{"compound": "As1 Au1 Ba1", "space_group": "P6_3/mmc, #194", "method": "r2SCAN meta-GGA", "Bader charge on Au [e]": -0.63}